DFT results

gas-phase dissociative ionization e⁻ + CH2NMe2 → MeN=CH2 + CH3⁺ + 2 e⁻, parent molecule: dimethylaminomethyl radical by B2GP-PLYP-D3(BJ)//ωB97X-D3(BJ) (remark: not checked against measurements) → thermochemical threshold at 0 K 10.58 eV
dissociative attachment process e + IrCl(PF3)2 → Cl⁻ + Ir(PF3)2 in the gas phase by B2GP-PLYP-D3(BJ)//ωB97X-D3(BJ) (remark: not checked against measurements) → thermochemical threshold at 0 K 0.98 eV
gas-phase dissociative ionization e⁻ + V(vinyl)Cl3 → V(vinyl)Cl2⁺ + Cl + 2 e⁻ by CCSD(T)//ωB97X-D3(BJ) (remark: not checked against measurements; some of this molecule's thresholds have a large triples correction; a ground state's spin is unsure) → thermochemical threshold at 0 K 11.47 eV
gas-phase negative ion formation via e⁻ + SiH$_4$ → SiH$_3$⁻ + H by PBE0-D3(BJ)//ωB97X-D3(BJ) (remark: not checked against measurements) → thermochemical threshold at 0 K 2.39 eV
gas-phase negative ion formation via e⁻ + CF$_2$Cl$_2$ → CFCl$_2$⁻ + F by B2GP-PLYP-D3(BJ)//ωB97X-D3(BJ) (remark: not checked against measurements) → thermochemical threshold at 0 K 2.82 eV
electron-induced heterolytic cleavage IrFCl$_2$ → IrFCl⁺ + Cl⁻ in the gas phase by ωB97M-V//ωB97X-D3(BJ) (remark: not checked against measurements) → thermochemical threshold at 0 K 9.12 eV
gas-phase EI fragmentation BF$_2$Cl + e⁻ → [BFCl]⁺ + F + 2e⁻ by PBE0-D3(BJ)//ωB97X-D3(BJ) (remark: not checked against measurements) → thermochemical threshold at 0 K 15.01 eV
gas-phase EI fragmentation SiHCl$_2$Br + e⁻ → [SiHCl$_2$]⁺ + Br + 2e⁻ by r2SCAN-D4//ωB97X-D3(BJ) (remark: not checked against measurements) → thermochemical threshold at 0 K 11.82 eV
gas-phase dissociative electron attachment e⁻ + Ir(acac)(chd) → Ir(chd)⁻ + acac, acac: acetylacetonato, chd: 1,3-cyclohexadiene by r2SCAN-D4//ωB97X-D3(BJ) (remark: not checked against measurements) → thermochemical threshold at 0 K 4.43 eV
dissociative electron ionisation of an isolated Ir(CO)(NH$_3$) molecule into Ir(CO)⁺, neutral NH$_3$ and 2 outgoing electrons by CCSD(T)//ωB97X-D3(BJ) (remark: not checked against measurements) → thermochemical threshold at 0 K 10.46 eV
the gas-phase dissociative electron attachment e⁻ + RuH2(PF3)3 → RuH(PF3)3⁻ + H by B2GP-PLYP-D3(BJ)//ωB97X-D3(BJ) (remark: not checked against measurements) → thermochemical threshold at 0 K -0.14 eV
gas-phase negative ion formation via e⁻ + WH$_2$F$_2$ → WH$_2$F⁻ + F by ωB97M-V//ωB97X-D3(BJ) (remark: not checked against measurements; a ground state's spin is unsure) → thermochemical threshold at 0 K 4.83 eV
the gas-phase dissociative ionization e⁻ + CuCl(SMe2) → Cu(SMe2) + Cl⁺ + 2 e⁻ by PBE0-D3(BJ)//ωB97X-D3(BJ) (remark: not checked against measurements) → thermochemical threshold at 0 K 17.87 eV
gas-phase dissociative electron attachment e⁻ + GaMeF → GaF + CH3⁻ by B2GP-PLYP-D3(BJ)//ωB97X-D3(BJ) (remark: not checked against measurements) → thermochemical threshold at 0 K 0.75 eV
the gas-phase dissociative electron attachment e⁻ + Me2CO → CH3C(O)CH2 + H⁻, parent molecule: acetone by r2SCAN-D4//ωB97X-D3(BJ) (remark: not checked against measurements) → thermochemical threshold at 0 K 3.19 eV
gas-phase dissociative ionization e⁻ + HfMe2 → HfMe⁺ + CH3 + 2 e⁻ by B2GP-PLYP-D3(BJ)//ωB97X-D3(BJ) (remark: not checked against measurements; the spin-orbit correction may lower a closed shell slightly too much) → thermochemical threshold at 0 K 9.40 eV
gas-phase dissociative ionization e⁻ + HfCpF3 → HfF3⁺ + Cp + 2 e⁻ by PBE0-D3(BJ)//ωB97X-D3(BJ) (remark: not checked against measurements) → thermochemical threshold at 0 K 12.31 eV
gas-phase DEA channel ZnH(CH=CH2) + e⁻ → C$_2$H$_3$⁻ + ZnH by CCSD(T)//ωB97X-D3(BJ) (remark: not checked against measurements) → thermochemical threshold at 0 K 2.93 eV
the gas-phase ion-pair formation e⁻ + ZrF(OH)2 → ZrF(OH)⁺ + OH⁻ + e⁻ by PBE0-D3(BJ)//ωB97X-D3(BJ) (remark: not checked against measurements) → thermochemical threshold at 0 K 10.66 eV
gas-phase dissociative electron attachment e⁻ + Mo(EtCp)H2 → MoH2 + EtCp⁻ by r2SCAN-D4//ωB97X-D3(BJ) (remark: not checked against measurements) → thermochemical threshold at 0 K 1.63 eV
gas-phase dissociative electron attachment e⁻ + P(iPr)Cl2 → PCl2 + iPr⁻ by r2SCAN-D4//ωB97X-D3(BJ) (remark: not checked against measurements) → thermochemical threshold at 0 K 2.89 eV
gas-phase DEA reaction e⁻ + CrI → Cr + I⁻ by CCSD(T)//ωB97X-D3(BJ) (remark: not checked against measurements) → thermochemical threshold at 0 K -0.29 eV
electron-induced heterolytic cleavage CH$_2$FCH$_2$F → CH$_2$FCHF⁺ + H⁻ in the gas phase, parent molecule: 1,2-difluoroethane by PBE0-D3(BJ)//ωB97X-D3(BJ) (remark: not checked against measurements) → thermochemical threshold at 0 K 11.96 eV
the gas-phase dissociative electron attachment e⁻ + Nb(O)Me2 → NbMe2 + O⁻ by ωB97M-V//ωB97X-D3(BJ) (remark: not checked against measurements) → thermochemical threshold at 0 K 6.19 eV